Computed values

monocation [TiCl3(H2O)3]⁺ in water solution, octahedral, singlet / B3LYP-D4/C-PCM with 12 explicit outer waters / ⟨d(Ti–Cl)⟩ 2.287 Å / d_avg(Ti–OH₂) 2.043 Å / number of H-bonds donated to outer-shell waters 6 / number of HOH···solute hydrogen bonds from the outer waters 1